α-cristobalite SiO2(101) with 4.9 single silanols per nm², reaction O-SiHCl2* + H2O2 → O-SiHCl(OOH)* + HCl (co-reactant's ligand exchange; following O-H* + SiHCl3 → O-SiHCl2* + HCl; the grafted Si is bonded to one O of the surface), 1.63 nm² cell
functional: r²SCAN+rVV10
d(Si–O) of the new bond in the product: 1.66 Å
d(H–O) of the new bond in the product: 0.98 Å

bare rutile TiO2(110), reaction SiH3(NiPr2) → SiH3* + NiPr2* (dissociative adsorption), 1.15 nm² cell
functional: r²SCAN+rVV10
remark: sensitive to the slab's thickness
d(Si-O) of the new bond, product: 1.64 Å
d(N-Ti) of the new bond, product: 1.91 Å

a-Si2N2O (1.7 NH2 nm⁻², 3.4 OH nm⁻², 3.4 NH nm⁻²), etch step (*O)2Si(OH)2 + H2O(g) → (*O)Si(OH)3 + *OH (H2O breaking the Si-O back bond; once the site has reacted with 1 H2O), initial coordination shell of the reacting Si: 4 O at 1.60, 1.63, 1.63 and 1.63 Å, scissile bond 1.60 Å, supercell area 1.18 nm²
functional: r²SCAN+rVV10
remark: its edge-sharing tetrahedra may be unusually reactive; one patch of a glass that a learned potential made; one site of one small amorphous model; the surface is metastable, as it has a lower form
d(Si–O) of the new bond in the product: 1.62 Å
d(O–H) of the new bond in the product: 0.97 Å